First-principles data

Ni-Rh-Zn compound Ni3Rh3Zn (R-3, No. 148)
functional: r²SCAN
site moments (Ni): 0.87 μB
site moments (Rh): 0.67 μB

Ba-Y-Mg compound BaYMg2 (P4/mmm, No. 123)
functional: r²SCAN
site moments (Y): 0.14 μB

BiMn4Se8 (bismuth manganese selenide) (R-3m, No. 166)
functional: r²SCAN+rVV10
site moments (Bi): 0.15 μB

MgTiSn(PO4)3 (R3c, No. 161)
functional: r²SCAN+U
site moments (Ti): 0.71 μB